Calculated properties

According to DFT (r2SCAN), Lu11Y5O24 (C2, No. 5) has a ΔE_hull of 2 meV per atom, a cohesive energy of the solid of 7.27 eV per atom and a density of 8.05 g/cm³.